Computed values

crystal & space group & case & method & electronic density of states near the Fermi level (within about 0.4 eV) [states/eV per atom] \\
\hline
Al$_3$PtIrMo$_3$ & P3, No. 143 & P3 order with 50% unlike pairs & HSE03 & 0.657 \\
Al$_2$Ti$_4$CN & P-31m, No. 162 & at 20 GPa & PBEsol & 0.395 \\